Relaxed structures from a DFT study of MoOF4 adsorbed on Mo(110) precovered with 10.7 NH per nm²

They can include metastable forms and reference structures, such as a clean host or a free molecule. Learned potentials proposed many of the starting structures, and made any amorphous part.

A slab (F4H12Mo65N12O), relaxed in rev-vdW-DF2 with the first 32 atoms held:
94
Lattice="10.9074 0 0 -3.6358 10.2836 0 0 0 25" pbc="T T F"
Mo 0 0 6
Mo 2.727 0 6
Mo 5.454 0 6
Mo 8.181 0 6
Mo -0.909 2.571 6
Mo 1.818 2.571 6
Mo 4.545 2.571 6
Mo 7.272 2.571 6
Mo -1.818 5.142 6
Mo 0.909 5.142 6
Mo 3.636 5.142 6
Mo 6.363 5.142 6
Mo -2.727 7.713 6
Mo 0 7.713 6
Mo 2.727 7.713 6
Mo 5.454 7.713 6
Mo 0.909 1.285 8.226
Mo 3.636 1.285 8.226
Mo 6.363 1.285 8.226
Mo 9.089 1.285 8.226
Mo 0 3.856 8.226
Mo 2.727 3.856 8.226
Mo 5.454 3.856 8.226
Mo 8.181 3.856 8.226
Mo -0.909 6.427 8.226
Mo 1.818 6.427 8.226
Mo 4.545 6.427 8.226
Mo 7.272 6.427 8.226
Mo -1.818 8.998 8.226
Mo 0.909 8.998 8.226
Mo 3.636 8.998 8.226
Mo 6.363 8.998 8.226
Mo 4.522 2.585 10.443
Mo 7.246 2.644 10.441
Mo 9.988 2.573 10.449
Mo 6.33 5.221 10.44
Mo 8.175 7.723 10.444
Mo 5.434 7.793 10.45
Mo -0.895 10.231 10.441
Mo -0.004 0.008 10.465
Mo 5.417 0.017 10.469
Mo 8.15 0.075 10.457
Mo 1.836 2.529 10.479
Mo -1.817 5.145 10.473
Mo 0.93 5.095 10.48
Mo 3.586 5.171 10.498
Mo 0.026 7.67 10.479
Mo 2.695 7.751 10.453
Mo 3.649 0.903 12.737
Mo 0.886 1.109 12.703
Mo 6.222 1.704 12.67
Mo 5.342 4.244 12.654
Mo -0.973 6.269 12.676
Mo 7.147 6.536 12.736
Mo 4.399 6.878 12.676
Mo -1.858 8.84 12.676
Mo 3.488 9.41 12.685
Mo 8.985 1.404 12.764
Mo 2.798 3.479 12.778
Mo -0.027 3.689 12.765
Mo 8.069 3.962 12.756
Mo 1.851 5.992 12.811
Mo 0.965 8.582 12.804
Mo 6.262 9.126 12.776
N 5.466 0.033 13.695
N 3.774 5.182 13.696
N 4.546 2.577 13.758
N 2.711 7.711 13.776
N -2.222 7.241 13.926
N -0.401 2.057 13.976
N 7.661 2.349 14.012
N -1.322 4.696 13.973
N 6.757 4.931 13.994
N 5.85 7.497 13.997
O -3.064 9.825 14.037
N 4.937 10.067 14.007
N 1.398 4.341 14.066
H 5.398 0.024 14.725
H 3.715 5.158 14.724
H 4.583 2.525 14.786
H 2.712 7.753 14.807
F 0.178 8.681 14.806
H -2.226 7.357 14.95
H -0.312 2.005 14.997
H 7.652 2.375 15.038
H -1.375 4.777 14.994
H 6.723 4.97 15.019
H 5.859 7.544 15.023
H 4.933 10.077 15.033
H 1.318 4.292 15.09
Mo -1.293 10.27 15.055
F 1.376 1.403 15.9
F 3.836 0.711 16.02
F -1.881 8.79 16.157

A slab (F4H12Mo65N12O), relaxed in rev-vdW-DF2 with the first 32 atoms held:
94
Lattice="10.9074 0 0 -3.6358 10.2836 0 0 0 25" pbc="T T F"
Mo 0 0 6
Mo 2.727 0 6
Mo 5.454 0 6
Mo 8.181 0 6
Mo -0.909 2.571 6
Mo 1.818 2.571 6
Mo 4.545 2.571 6
Mo 7.272 2.571 6
Mo -1.818 5.142 6
Mo 0.909 5.142 6
Mo 3.636 5.142 6
Mo 6.363 5.142 6
Mo -2.727 7.713 6
Mo 0 7.713 6
Mo 2.727 7.713 6
Mo 5.454 7.713 6
Mo 0.909 1.285 8.226
Mo 3.636 1.285 8.226
Mo 6.363 1.285 8.226
Mo 9.089 1.285 8.226
Mo 0 3.856 8.226
Mo 2.727 3.856 8.226
Mo 5.454 3.856 8.226
Mo 8.181 3.856 8.226
Mo -0.909 6.427 8.226
Mo 1.818 6.427 8.226
Mo 4.545 6.427 8.226
Mo 7.272 6.427 8.226
Mo -1.818 8.998 8.226
Mo 0.909 8.998 8.226
Mo 3.636 8.998 8.226
Mo 6.363 8.998 8.226
Mo 8.157 0.074 10.446
Mo 4.532 2.578 10.422
Mo 7.243 2.643 10.42
Mo 9.984 2.581 10.414
Mo 9.078 5.142 10.438
Mo 6.339 5.214 10.435
Mo 8.175 7.721 10.449
Mo 5.434 7.791 10.443
Mo -0.9 10.227 10.449
Mo 0.001 0.017 10.461
Mo 5.414 0.027 10.459
Mo 1.841 2.522 10.453
Mo 0.922 5.098 10.542
Mo 3.6 5.161 10.496
Mo 0.034 7.677 10.546
Mo 2.675 7.738 10.505
Mo 6.234 1.691 12.639
Mo 5.389 4.234 12.649
Mo 3.656 0.883 12.737
Mo 0.845 1.173 12.68
Mo 8.955 1.351 12.673
Mo 2.868 3.457 12.745
Mo 0.022 3.703 12.666
Mo -0.991 6.285 12.729
Mo 7.177 6.527 12.745
Mo 4.456 6.84 12.679
Mo -1.907 8.89 12.668
Mo 3.476 9.371 12.662
Mo 8.148 3.934 12.752
Mo 6.246 9.107 12.76
Mo 1.95 5.966 12.952
Mo 0.947 8.534 13.024
N 5.486 0.023 13.676
N 4.576 2.554 13.733
N 3.816 5.148 13.739
N 2.882 7.721 13.832
N 7.714 2.309 13.971
N 1.439 4.202 14.019
N -1.265 4.599 13.972
N 6.815 4.903 13.988
N 0.461 6.805 14.027
N -2.236 7.297 13.952
N 5.877 7.489 14.01
O -3.142 9.865 13.988
N 4.938 10.076 13.968
H 5.423 0.058 14.705
H 4.585 2.504 14.764
H 3.817 5.076 14.766
H 2.938 7.745 14.861
Mo 2.187 0.216 14.976
H 7.712 2.286 14.998
H 1.324 4.123 15.037
H -1.221 4.654 14.996
H 6.788 4.941 15.013
H 0.318 6.933 15.037
H -2.251 7.476 14.967
H 5.898 7.554 15.034
F 0.161 9.089 15.039
H 4.896 10.129 14.992
F 0.977 1.718 15.268
F 3.432 1.21 16.044
F -1.997 9.057 16.16

A slab (F4H12Mo65N12O), relaxed in rev-vdW-DF2 with the first 32 atoms held:
94
Lattice="10.9074 0 0 -3.6358 10.2836 0 0 0 25" pbc="T T F"
Mo 0 0 6
Mo 2.727 0 6
Mo 5.454 0 6
Mo 8.181 0 6
Mo -0.909 2.571 6
Mo 1.818 2.571 6
Mo 4.545 2.571 6
Mo 7.272 2.571 6
Mo -1.818 5.142 6
Mo 0.909 5.142 6
Mo 3.636 5.142 6
Mo 6.363 5.142 6
Mo -2.727 7.713 6
Mo 0 7.713 6
Mo 2.727 7.713 6
Mo 5.454 7.713 6
Mo 0.909 1.285 8.226
Mo 3.636 1.285 8.226
Mo 6.363 1.285 8.226
Mo 9.089 1.285 8.226
Mo 0 3.856 8.226
Mo 2.727 3.856 8.226
Mo 5.454 3.856 8.226
Mo 8.181 3.856 8.226
Mo -0.909 6.427 8.226
Mo 1.818 6.427 8.226
Mo 4.545 6.427 8.226
Mo 7.272 6.427 8.226
Mo -1.818 8.998 8.226
Mo 0.909 8.998 8.226
Mo 3.636 8.998 8.226
Mo 6.363 8.998 8.226
Mo 8.172 0.07 10.418
Mo 4.514 2.57 10.435
Mo 9.992 2.582 10.442
Mo 6.33 5.203 10.438
Mo 8.174 7.711 10.449
Mo 5.437 7.79 10.443
Mo 5.407 0.041 10.46
Mo 10.901 0.01 10.452
Mo 1.834 2.538 10.479
Mo 7.231 2.621 10.467
Mo 0.941 5.118 10.54
Mo 9.08 5.133 10.453
Mo 3.59 5.173 10.492
Mo 0.027 7.679 10.491
Mo 2.691 7.754 10.454
Mo -0.895 10.232 10.453
Mo 6.242 1.581 12.616
Mo 5.352 4.201 12.64
Mo 3.574 9.388 12.624
Mo 0.872 1.133 12.692
Mo 9.005 1.412 12.731
Mo 8.095 3.975 12.75
Mo -0.968 6.327 12.74
Mo 7.15 6.527 12.743
Mo 4.448 6.844 12.66
Mo -1.925 8.855 12.652
Mo 3.523 0.917 12.813
Mo 2.822 3.469 12.787
Mo -0.026 3.721 12.765
Mo 1.013 8.613 12.781
Mo 6.282 9.114 12.765
Mo 1.906 6.004 12.98
N 4.629 2.477 13.734
N 3.804 5.161 13.727
N 2.859 7.795 13.765
N 7.643 2.324 13.947
N -2.272 7.278 13.947
N -0.42 2.088 13.956
N -1.334 4.686 13.99
N 6.761 4.902 13.987
N 0.445 7.002 14.02
N 5.862 7.497 14.002
O -3.065 9.833 14.044
N 4.95 10.076 13.98
N 1.423 4.288 14.094
F 0.608 9.954 14.521
H 4.638 2.442 14.766
H 3.82 5.113 14.756
H 2.866 7.854 14.794
H -0.355 2.032 14.98
H 7.589 2.358 14.971
H -1.358 4.746 15.014
H 6.729 4.935 15.012
H 0.32 7.181 15.025
H -2.261 7.454 14.959
H 5.862 7.553 15.027
H 4.933 10.102 15.006
Mo 2.225 0.324 15.053
H 1.346 4.211 15.116
F -1.302 8.887 15.939
F 0.861 1.202 16.097
F 3.366 1.448 16.095

A slab (F4H12Mo65N12O), relaxed in rev-vdW-DF2 with the first 32 atoms held:
94
Lattice="10.9074 0 0 -3.6358 10.2836 0 0 0 25" pbc="T T F"
Mo 0 0 6
Mo 2.727 0 6
Mo 5.454 0 6
Mo 8.181 0 6
Mo -0.909 2.571 6
Mo 1.818 2.571 6
Mo 4.545 2.571 6
Mo 7.272 2.571 6
Mo -1.818 5.142 6
Mo 0.909 5.142 6
Mo 3.636 5.142 6
Mo 6.363 5.142 6
Mo -2.727 7.713 6
Mo 0 7.713 6
Mo 2.727 7.713 6
Mo 5.454 7.713 6
Mo 0.909 1.285 8.226
Mo 3.636 1.285 8.226
Mo 6.363 1.285 8.226
Mo 9.089 1.285 8.226
Mo 0 3.856 8.226
Mo 2.727 3.856 8.226
Mo 5.454 3.856 8.226
Mo 8.181 3.856 8.226
Mo -0.909 6.427 8.226
Mo 1.818 6.427 8.226
Mo 4.545 6.427 8.226
Mo 7.272 6.427 8.226
Mo -1.818 8.998 8.226
Mo 0.909 8.998 8.226
Mo 3.636 8.998 8.226
Mo 6.363 8.998 8.226
Mo 3.657 5.144 10.42
Mo -2.668 7.712 10.398
Mo 0.078 7.717 10.432
Mo 2.798 7.717 10.424
Mo 5.519 7.713 10.428
Mo -0.898 10.28 10.432
Mo 1.823 10.278 10.419
Mo 4.559 10.276 10.444
Mo 1.771 2.567 10.489
Mo 4.471 2.563 10.481
Mo 7.236 2.565 10.543
Mo -1.763 5.112 10.494
Mo 0.964 5.124 10.48
Mo 6.377 5.094 10.491
Mo -3.63 10.282 10.451
Mo 9.971 2.576 10.564
Mo -0.497 6.444 12.645
Mo 7.648 6.435 12.595
Mo 0.921 1.105 12.736
Mo 3.6 1.174 12.748
Mo 6.263 1.249 12.654
Mo 5.023 3.855 12.749
Mo 2.237 6.451 12.663
Mo 4.903 6.484 12.653
Mo -1.713 8.903 12.687
Mo 6.476 8.939 12.728
Mo 0.977 8.964 12.666
Mo 3.709 8.997 12.744
Mo 9.008 1.163 12.776
Mo 2.296 3.777 12.773
Mo -0.458 3.742 12.966
Mo 7.714 3.775 12.97
N -1.859 5.275 13.719
N 0.864 5.259 13.719
N 6.31 5.302 13.737
N 3.599 5.147 13.775
N 7.815 7.971 13.921
N 2.299 8.064 13.943
N 7.501 0.339 13.986
N 10.376 0.281 13.988
N 1.03 2.685 14.011
N 6.192 2.726 14.029
N 5.067 8.049 13.979
O -0.335 8.109 14.009
N 9.076 2.719 14.125
H -1.847 5.336 14.748
H 0.899 5.261 14.749
F 3.756 1.456 14.812
H 3.59 5.209 14.805
H 6.261 5.315 14.766
H 7.944 7.958 14.943
H 10.461 0.275 15.012
H 7.478 0.373 15.012
H 1.103 2.482 15.019
H 6.202 2.575 15.045
H 2.183 8.146 14.961
H 5.119 8.056 15.004
Mo -0.81 9.899 15.029
H 9.127 2.545 15.137
F 0.879 9.559 15.886
F 1.646 0.77 16.008
F -1.751 8.59 16.11

A slab (F4H12Mo65N12O, net moment 0.9 μB), relaxed in rev-vdW-DF2 with the first 32 atoms held:
94
Lattice="10.9074 0 0 -3.6358 10.2836 0 0 0 25" pbc="T T F"
Mo 0 0 6
Mo 2.727 0 6
Mo 5.454 0 6
Mo 8.181 0 6
Mo -0.909 2.571 6
Mo 1.818 2.571 6
Mo 4.545 2.571 6
Mo 7.272 2.571 6
Mo -1.818 5.142 6
Mo 0.909 5.142 6
Mo 3.636 5.142 6
Mo 6.363 5.142 6
Mo -2.727 7.713 6
Mo 0 7.713 6
Mo 2.727 7.713 6
Mo 5.454 7.713 6
Mo 0.909 1.285 8.226
Mo 3.636 1.285 8.226
Mo 6.363 1.285 8.226
Mo 9.089 1.285 8.226
Mo 0 3.856 8.226
Mo 2.727 3.856 8.226
Mo 5.454 3.856 8.226
Mo 8.181 3.856 8.226
Mo -0.909 6.427 8.226
Mo 1.818 6.427 8.226
Mo 4.545 6.427 8.226
Mo 7.272 6.427 8.226
Mo -1.818 8.998 8.226
Mo 0.909 8.998 8.226
Mo 3.636 8.998 8.226
Mo 6.363 8.998 8.226
Mo 1.827 2.528 10.442
Mo 0.917 5.098 10.441
Mo 0.009 7.67 10.442
Mo -0.898 10.242 10.444
Mo 0.003 0.018 10.484
Mo 5.414 0.018 10.464
Mo 8.15 0.077 10.458
Mo -0.907 2.586 10.49
Mo 4.505 2.588 10.463
Mo 7.244 2.644 10.457
Mo -1.814 5.157 10.485
Mo 3.596 5.161 10.458
Mo 6.335 5.215 10.452
Mo -2.723 7.73 10.484
Mo 2.687 7.731 10.461
Mo 5.423 7.787 10.452
Mo 3.673 0.915 12.712
Mo 0.921 1.078 12.727
Mo 6.227 1.705 12.694
Mo 2.762 3.482 12.7
Mo 0.01 3.648 12.725
Mo 5.318 4.276 12.682
Mo 1.853 6.06 12.699
Mo -0.9 6.22 12.723
Mo 7.182 6.513 12.743
Mo 4.411 6.846 12.685
Mo 0.945 8.629 12.708
Mo -1.805 8.79 12.728
Mo 6.272 9.091 12.738
Mo 3.501 9.414 12.691
Mo 8.993 1.37 12.772
Mo 8.088 3.939 12.754
N 5.415 0.017 13.73
N 4.503 2.597 13.724
N 3.582 5.155 13.697
N 2.684 7.724 13.717
N -0.343 2.067 13.99
N 7.674 2.33 14.021
N -1.256 4.641 13.984
N 6.773 4.899 13.991
N -2.169 7.206 13.982
N 5.871 7.475 13.986
N -3.077 9.774 13.981
N 4.957 10.026 14.013
H 3.598 5.12 14.73
H 2.733 7.652 14.747
H 4.525 2.642 14.755
H 1.807 10.277 14.761
H -0.424 2.083 15.012
H 7.638 2.373 15.046
H -1.358 4.666 15.004
H 6.746 4.955 15.018
H -2.295 7.197 15.001
H 5.869 7.618 15.005
H -3.184 9.772 15.002
H 4.942 9.986 15.041
F 4.627 4.473 16.431
F 3.225 6.63 16.441
F 6.764 5.869 16.801
F 5.357 8.033 16.842
Mo 4.919 6.196 17.264
O 4.719 6.046 18.912
